Calculated properties

[PBEsol] Zr substituting for Rh at the Σ3 (111)[1-10] symmetric tilt grain boundary in CsCl-type RhAl, one solute atom per 0.61 nm² (remark: not checked against measurements; the fracture surfaces are metastable): Rice-Wang change in cleavage work per impurity atom (negative when embrittling), impurity at its minimum-energy site on either cleaved surface = -0.51 eV
[HSE06] cubic Y2O3 [#206], Zr–Al defect pair (Zr_Y–Al_Y), charge 0, spin 1/2, on the Y site with 6 O at a mean 2.28 Å and the Y site with 6 O at a mean 2.28 Å, about C1 symmetry, nucleus: Y with 6 O at 2.22 to 2.46 Å, 3.79 Å from the atom with the most spin: Voronoi spin population of the atom = 0.186 electrons, N_s↑ − N_s↓ in the atom's PAW sphere = 0.010 electrons, l = 1 component of the spin population in the atom's PAW sphere = 0.032 electrons, d-projected spin magnetization within the atom's PAW sphere = 0.078 electrons, f-projected spin magnetization within the atom's PAW sphere = 0.004 electrons
[ωB97M-V/SMD//B3LYP-D4] Ti(OH)3-OSi(OH)3 + HF2⁻ reaction in water (Ti–O bond breaking, Ti silicate cluster model), 3 further explicit waters, etchant at 1 mol/L, a path on which the metal first binds the new group (remark: this method missed its lab check; includes the metal's uptake of water; the metal may hold too few waters; forms with a further bridge, which can be much lower, were left out): ΔG of the reactant complex vs. separated reactants (25 °C) = -11.5 kJ mol⁻¹, ΔG(INT1) at 25 °C relative to separated reactants (scissile bond intact, incoming non-water ligand coordinated to the metal) = -36.6 kJ mol⁻¹, Gibbs free energy change ΔG on going from the separated reactants to the second TS (Ti–F bond formation) at 25 °C = -23.2 kJ mol⁻¹, ΔG‡ for H transfer via TS3 measured from the separated reactants at 25 °C = -29.9 kJ mol⁻¹
[rev-vdW-DF2] H–Si(100)(2×1) with one Si–H bond per dimer atom, band of the C-C stretch of CH bonded to two C and Hf (mixed with the bend of CH bonded to two C and Hf; C-C stretch of CH3 bonded to C; the highest in wavenumber of 3 such; 2 modes per cell) at the reacting site after the step Si-H* + Hf(MeCp)2Me(OMe) → Si-Hf(MeCp)2(OMe)* + CH4, 1.2 nm² cell (remark: not checked against measurements; the product may have lower forms): surface-normal component of the infrared intensity per cell = 5.4 km/mol
[PBEsol] a 4-atom Mg cluster on bare GaAs(110), lowest form found, unreacted with the surface (remark: the same calculation in r2SCAN+rVV10 missed its lab check; a larger cell may hold a lower, longer shape; the flat form isn't level): energy gain per atom on clustering of isolated adatoms (positive if clustering is favourable) = -0.03 eV, formation energy per atom relative to the bulk metal = 0.22 eV, E_b/n relative to isolated gas-phase atoms (positive = bound) = 1.49 eV, fragmentation energy, N → 2 + 2 atoms, both fragments adsorbed = 0.42 eV
[HSE06] C [#227], Sn–O defect pair (Sn_C–O_C), in its lowest form at each charge: relaxation volume in charge state 0 = 17.7 Å³, (dE_f/dε_∥)_min over orientations, (001) biaxial strain, tension positive, q = 0 = -1075 meV/%, upper bound over defect orientations of the formation energy change per unit tensile biaxial strain in the (001) plane, defect charge 0 = -591 meV/%, minimum ∂E_form/∂ε over orientations, uniaxial tension along [110] with lateral relaxation, charge state 0 = -626 meV/%, strain derivative of the defect formation energy for uniaxial stress along [110] (tensile strain positive), charge state 0, maximum over defect orientations = -185 meV/%
[PBEsol on HSE06 geometries] quartz (SiO2) [#154], K–Ga defect pair (K_i–Ga_Si), charge +1, spin 1/2, about C1 symmetry, nucleus: O with 1 Si at 1.62 Å, 1 Ga at 1.81 Å and 1 K at 2.77 Å, 2.47 Å from the atom with the most spin (remark: HSE06, which gave the structure, may spread the hole too far; the sign means little, as η is near 1): ¹⁷O quadrupole coupling constant = 4.62 MHz
[r2SCAN+rVV10] InGaZnO4 with an amorphous structure, reaction In-O + NH3 → In-NH2 + H-O of one molecule with one In-O bond, at one 2.27 Å bond picked for a low product, with the attacked In bonded to 5 O, and the leaving O to 1 Ga, 2 Zn and 1 In at angles of 90°, 95° and 118° to the bond, with the molecule beside it, before it reacts (remark: a learned potential made the glass; other bonds change too): net Bader charge of the indium atom under attack = 1.90 e, partial charge (Bader) on the leaving O = -1.28 e, q_Bader(N of the molecule) = -1.32 e, AIM charge on the hydrogen atom being transferred = 0.48 e
[r²SCAN] Y- and Cl-doped o-ZrO2 (Pca2₁), Y on 3.12% of cation sites and Cl on 1.56% of anion sites, stress-free, one quasi-random Zr31YO63Cl cell, uniform polarization reversal with the polar and spacer layers swapping roles (remark: the same calculation in r2SCAN+rVV10 missed its lab check; another path to the same state is lower; real films switch at far lower fields): intrinsic coercive field for forward switching, from the steepest slope of the energy path = 11.0 MV/cm, ideal coercive field from the steepest point of the switching energy profile, backward = 8.0 MV/cm
[LDA on r2SCAN+rVV10 geometries] proton bound to O at the head-to-tail 90° domain wall on (011) in polar orthorhombic (Pca21) Hf0.5Zr0.5O2, a twin that exchanges b and c, by the operation (a,c,b), cations ordered in planes that alternate along a, charge +1, defect at (0.25, 0.75, 0.75) of the non-polar parent's cell, 3-fold O site, one defect per 75 Å² of wall, wall moving with oxygen staying in its cation tetrahedron (remark: not checked against measurements; the periodic cell distorts the wall's potential step; the wall slides freely from some places; uncorrected for its images' field, which can attract the wall): ΔE_barrier for the DW to pass the defect, overall, easier direction = 0.400 eV, ΔE_barrier for the DW to pass the defect, overall, harder direction = 0.641 eV
[G0W0@ωB97X-D3(BJ)//ωB97X-D3(BJ)] gaseous Zn(vinyl)2, name: divinylzinc: negative of the energy of occupied level 1 relative to vacuum, counted from the highest, degenerate levels grouped = 9.8 eV
[rev-vdW-DF2] P adlayer on the mixed Al/Ru-terminated RuAl(110) surface, 1.01 nm² cell (remark: not checked against measurements): mean reaction energy per adsorbate for forming the adlayer from PH3(g) and H2(g), at 1.0 nm⁻² = -2.03 eV, mean reaction energy per adsorbate for forming the adlayer from PH3(g) and H2(g), at 3.9 nm⁻² = -2.06 eV, mean reaction energy per adsorbate for forming the adlayer from PH3(g) and H2(g), at 5.9 nm⁻² = -1.73 eV, mean reaction energy per adsorbate for forming the adlayer from PH3(g) and H2(g), at 7.9 nm⁻² = -1.56 eV, mean reaction energy per adsorbate for forming the adlayer from PH3(g) and H2(g), at 9.9 nm⁻² = -1.43 eV, mean reaction energy per adsorbate for forming the adlayer from PH3(g) and H2(g), at 11.8 nm⁻² = -1.28 eV
[DD-PBE0 on HSE06 geometries] ferroelectric orthorhombic HfO2, Ta–Sc defect pair (Ta_Hf–Sc_Hf), charge -1, spin 1/2, about C1 symmetry, nucleus: Sc with 7 O at 2.12 to 2.34 Å, part of the defect, 3.67 Å from the atom with the most spin (remark: transition-metal guests' couplings missed their lab check; the electron may be partly the host's own): isotropic component of the ⁴⁵Sc hyperfine interaction = 0.42 MHz, ⁴⁵Sc dipolar hyperfine coupling constant T (A_∥ = a_iso + 2T) = 0.41 MHz
[r²SCAN] Zn at the (20-21)[1-210] symmetric tilt grain boundary in hcp Ru, substituting for Ru, 4.18 solute atoms per nm²: minimum Zn-Ru distance = 2.68 angstrom, nearest-neighbor Zn-Zn distance (shortest) = 2.70 angstrom, Q_Bader of solute Zn = 0.28 e, GB expansion along the plane normal, referenced to the clean GB = 0.03 angstrom
[harmonic transition-state theory on RPBE//rev-vdW-DF2] decomposition of adsorbed TaNI3 to adsorbed TaNI2 and adsorbed I on the nitrogen-terminated (10-11) face of ε-TaN (remark: the saddle has no imaginary mode on a rigid slab): log10 k_fwd (s⁻¹) at 200 °C = 12.3, log10 k_fwd (s⁻¹) at 300 °C = 12.3, log10 k_fwd (s⁻¹) at 400 °C = 12.3, log10 of the reverse rate coefficient in s⁻¹ per surface site at 300 °C, for unit coverages of the reacting species = 7.2
[DD-PBE0 on HSE06 geometries] AlN, Ca–Ca defect pair (Ca_Al–Ca_Al), charge -1, spin 1/2, about Cs symmetry, nucleus: N with 2 Al at 1.84 Å and 2 Ca at 2.21 to 2.27 Å, with the most spin: isotropic hyperfine parameter A_iso of ¹⁴N = 16.9 MHz, ¹⁴N anisotropic hyperfine constant b (A∥ = a + 2b) = 36.0 MHz, ¹⁴N quadrupole coupling constant e²qQ/h = 6.05 MHz, Voronoi spin population of the atom = 0.782 electrons
[r²SCAN] amorphous Ga-Zn oxide (Ga:Zn = 1:1), O atom (bonded to 2 Ga and 2 Zn; 3.87 Å from the defect) at interstitial H (charge +1; as a hydroxyl; nearest metals Zn at 2.4 Å, Ga at 2.4 Å, Zn at 2.4 Å, Ga at 2.6 Å and Zn at 3.0 Å) (remark: such values missed their lab check; a learned potential made the glass): ¹⁷O NMR quadrupolar coupling parameter C_Q = -2.39 MHz, electric field gradient asymmetry parameter = 0.86
[RPBE + a Boltzmann size-effect model] CaNiIn4 [Cmcm], averaged over orientations, single crystal with fully diffuse surfaces (remark: not checked against measurements; its bulk resistivity comes from a calculation that missed its lab check): line resistivity at 295 K (5 nm CD, aspect ratio 1) = 51.8 micro-ohm cm, line resistivity at 295 K (10 nm CD, aspect ratio 1) = 34.5 micro-ohm cm, line resistivity at 295 K (20 nm CD, aspect ratio 1) = 25.8 micro-ohm cm, line resistivity at 295 K (50 nm CD, aspect ratio 1) = 20.7 micro-ohm cm
[HSE06 ΔSCF on r2SCAN+rVV10 geometries] C-type (bixbyite) In2O3(111) without adsorbates, Cl atom (in Cl3Ti; bonded to Ti, and to In of the surface) of reacted TiCl4 (split into Cl3Ti (on In and O) and Cl (on In)), coverage 0.56 per nm² (remark: its lab check passed, but had no case like this; other products may be lower): Cl 2p3/2 binding energy (referenced to the vacuum level of the adsorbate-free surface, calibrated to one measured line) = 203.86 eV
[r²SCAN] GaSb [#216], oxygen interstitial at the Sb-core 90-degree Shockley partial, Burgers vector 1/6⟨112⟩, line along ⟨110⟩, glide plane (111), core structure: glide set, with the double-period reconstruction, one defect per 17.3 Å of line: shortest interatomic distance from O in the bulk crystal (charge state 0) = 1.81 angstrom, Löwdin atomic charge on O in the bulk (q = 0) = -0.79 e, ΔV_rel (bulk, q = 0) = 14.4 Å³
[r2SCAN + harmonic transition-state theory] Si dangling bond (backed by two N and one O) near the interface of SiO2 on Si3N4, 0.7 Å into the amorphous Si3N4 from interface 2, total charge +1, reaction: Si-H → bare Si + H on a nearby anion (remark: one path at one site in one model; the reactants have a lower arrangement; only H's modes are counted; no tunnelling; not checked against measurements): k_H/k_D for the forward reaction at 125 °C = 2.5, k_H/k_D for the forward reaction at 400 °C = 1.9
[r²SCAN] polar orthorhombic (Pca21) HfO2 with Nd on 6.25% of the cation sites and compensating vacancies on 1.56% of the O sites, clamped to the polar phase's (001) plane at 0% biaxial strain, in its own lowest orientation, one quasi-random Hf30Nd2O63 cell (remark: not checked against measurements): minimum pseudocubic lattice parameter = 5.054 angstrom, intermediate pseudocubic lattice parameter = 5.099 angstrom, pseudocubic long-axis length = 5.275 angstrom
[r²SCAN] a-In–Ga–Zn–O with cation ratio In:Ga:Zn = 3:2:1, Ga atom (neighbours O at 1.81, 1.85, 1.98 and 2.30 Å; H at 1.66 Å; nearest metal In at 3.26 Å; 1.66 Å from the defect) at an O vacancy holding one H (charge -1; as H on metal; the missing O was bonded to 2 In, 1 Ga and 1 Zn; nearest metals Zn at 1.8 Å, Ga at 2.0 Å, In at 2.2 Å, In at 2.6 Å and In at 3.3 Å) (remark: not checked against measurements; a learned potential made the glass; it may ionize in a larger cell; metals trap two of the electrons, and in HSE06 such forms are almost never as stable as charge +1; includes a lasting rearrangement of the glass; without the cell's charged background, about 0.2 eV higher per unit of positive charge; with the core hole its sign may differ): initial-state Ga 1s core-level binding energy shift relative to the Ga average in the defect-free film = 0.40 eV, initial-state Ga 1s core-level shift (CLS) from the same atom's binding energy in the pristine structure = 0.39 eV
[r2SCAN with a full core hole] amorphous In-Ga-Zn oxide (In:Ga:Zn = 1:4:1), O atom (of a hydroxyl; neighbours Ga at 1.94 Å (which has 5 O), In at 2.09 Å (5 O); H at 0.987 Å; 0.99 Å from the defect) at interstitial H (charge +1; as a hydroxyl; nearest metals Ga at 2.4 Å, Ga at 2.6 Å, In at 2.6 Å, Ga at 2.8 Å and Ga at 2.9 Å) (remark: such values missed their lab check; a learned potential made the glass; includes a lasting rearrangement of the glass): O K-edge absorption onset shift relative to the same atom without the defect = 1.43 eV, O K-edge absorption centroid shift relative to the same atom without the defect = 1.41 eV